* Ag4 In1 Sc5 in P4/mmm: DFT-HSE06 calculated band gap 0.0 eV
* C3 Si2 Ti1 in Imm2, (1 0 0) slab, 9.4 Å film: HSE03 calculated band gap 1.4 eV
* Ag1 Ga1 O1 S1 in P21/c, (0 0 1) slab, 14.6 Å film: DFT (LDA) calculated band gap 1.2 eV
* hafnium monoboride (HfB) in Cmcm, (0 0 1) slab, 6.4 Å film: HISS calculated band gap 0.0 eV [observed: bulk HfB (cubic, Fm-3m): band gap = 0 eV (a metal, no gap)]
* Nb1 Pd1, film, in (101) orientation,, about 9 Å thick ({111} on the underlying cubic axes), with Ta for the outermost Nb: DFT-HSE06 calculated band gap 0.0 eV
* orthorhombic gadolinium(III) fluoride, (0 1 0) slab, 3.5 Å film: DFT-HSE06 calculated band gap 8.8 eV [observed: GdF3 (Pnma): band gap = 11.0 eV (film)]
* As2 Hf1 La1 in R-3m, (11-20) slab, 10.0 Å film: sX-LDA calculated band gap 0.0 eV
* B6P in R-3m: HSE06@PBE calculated band gap 3.2 eV [observed: band gap = 3.3 eV (300 K, indirect)]
* Cu5 Pd7 in C2/m: DFT-r2SCAN calculated band gap 0.0 eV
* ordered CdS0.75Te0.125Se0.125 in Pm: evGW0@r2SCAN calculated band gap 1.2 eV
* N4 U1 W1 in P4/mmm: SCAN calculated band gap 0.0 eV
* scheelite-type CsTcO4 in I41/a: DFT-r2SCAN calculated band gap 4.0 eV